First-principles data

When In substituting for Sn in ε-Ag3Sn (Pmmn) (25% In) is calculated with PBE, the cell length a is 4.840 angstrom, the unit-cell edge length b is 6.068 angstrom, the c-axis length is 5.255 angstrom, the average distance from the dopant site to its 12 nearest neighbors is 3.007 angstrom and the volumetric strain based on volume per atom is -0.683 %. When tungsten replacing niobium (W<sub>Nb</sub>) in niobium diantimonide (C2/m) (W doping level: 25%) is calculated with PBE, the cell length a is 10.29 angstrom, the unit-cell edge length b is 3.677 angstrom, the c-axis length is 8.334 angstrom, the average distance from the dopant site to its 9 nearest neighbors is 2.921 angstrom and the volumetric strain based on volume per atom is -1.275 %. When InCu<sub>3</sub>O<sub>2</sub> (R-3m) is calculated with PBE, the cell length a is 5.937 angstrom and the c-axis length is 9.818 angstrom. When WSiC<sub>2</sub> (P6<sub>3</sub>mc) is calculated with PBEsol, the cell length a is 3.083 angstrom, the c-axis length is 11.21 angstrom, the calculated density is 8.486 g/cc, the ⟨d<sub>NN</sub>⟩ is 1.932 angstrom and the closest atom–atom distance is 1.872 angstrom.